Calculated properties

Q: What does rVV10 give for AsN2F5 (Immm, No. 71)?
A: The Voigt–Reuss–Hill shear modulus is 7.20 GPa, the Hill-averaged Young's modulus is 18.50 GPa and the isotropic Poisson ratio (VRH) is 0.286.

Task: estimate the PET-MAD-S 1.6 (machine-learned potential) result for intermetallic LaPd4In2 (I4/mmm, No. 139).
Answer: Voigt–Reuss–Hill shear modulus 32.76 GPa, Hill-averaged Young's modulus 89.16 GPa, stiffness matrix element C11 163.9 GPa, stiffness matrix element C12 107.4 GPa, stiffness matrix element C13 68.82 GPa and stiffness matrix element C33 152.0 GPa

Task: estimate the PBEsol+U result for BaCaOS (P63mc).
Answer: Voigt–Reuss–Hill shear modulus 19.05 GPa, Hill-averaged Young's modulus 50.99 GPa, stiffness matrix element C11 77.35 GPa, stiffness matrix element C12 41.08 GPa and stiffness matrix element C13 43.08 GPa

Q: What does PET-OMAD-S (machine-learned potential) give for Cd3Zn3S5Se (P3m1, No. 156)?
A: The Voigt–Reuss–Hill shear modulus is 22.34 GPa, the Hill-averaged Young's modulus is 60.08 GPa, the stiffness matrix element C11 is 92.76 GPa, the stiffness matrix element C12 is 50.40 GPa, the stiffness matrix element C13 is 44.05 GPa and the stiffness matrix element C33 is 118.0 GPa.

Q: What does SevenNet-l3i5 (machine-learned potential) give for TaTi5C4Si2 (P3m1, No. 156)?
A: The Voigt–Reuss–Hill shear modulus is 104.9 GPa, the Hill-averaged Young's modulus is 265.0 GPa, the stiffness matrix element C11 is 323.9 GPa, the stiffness matrix element C12 is 121.6 GPa, the stiffness matrix element C13 is 121.3 GPa and the stiffness matrix element C33 is 306.9 GPa.

Task: estimate the SevenNet-l3i5 (machine-learned potential) result for Ta2NiIrPt2Zn2 (C222).
Answer: Voigt–Reuss–Hill shear modulus 48.02 GPa, Hill-averaged Young's modulus 133.9 GPa, maximum zone-centre vibrational frequency of the computational cell 205.3 cm⁻¹, isotropic Poisson ratio (VRH) 0.394, polycrystalline longitudinal sound velocity 4.181 km s⁻¹ and speed of sound (shear waves, polycrystal) 1.750 km s⁻¹

Q: What does PET-MAD-S 1.6 (machine-learned potential) give for In4GaSb3As2 (R3m, No. 160)?
A: The Voigt–Reuss–Hill shear modulus is 23.25 GPa, the Hill-averaged Young's modulus is 60.13 GPa, the stiffness matrix element C11 is 83.69 GPa, the stiffness matrix element C12 is 31.76 GPa, the stiffness matrix element C13 is 27.88 GPa and the stiffness matrix element C33 is 93.87 GPa.

Task: estimate the MACE-MPA-0 (machine-learned potential) result for Rb2PbI4 (C2/m).
Answer: Voigt–Reuss–Hill shear modulus 5.25 GPa, Hill-averaged Young's modulus 13.69 GPa, isotropic Poisson ratio (VRH) 0.303, polycrystalline longitudinal sound velocity 2.070 km s⁻¹, speed of sound (shear waves, polycrystal) 1.101 km s⁻¹ and θD from elastic constants 100.4 K